{"compound": "Ni3 Sr1", "space_group": "R-3m", "method": "r²SCAN", "remark": "the magnetic order is undecided", "magnetic moment [μ_B/atom]": 0.22}